Simulation summary

We ran PBE0-D3(BJ)//ωB97X-D3(BJ) on ion-pair production in the gas phase (e + MoO$_{2}$I$_{2}$ → MoO$_{2}$I⁺ + I⁻ + e) (remark: not checked against measurements) and found that its thermochemical threshold E$_{th}$(0 K) is 8.93 eV.